Within r2SCAN+U, Ca2MoO4 [Pbca] is found to have a shear modulus of 58 GPa and a Young's modulus of 154 GPa.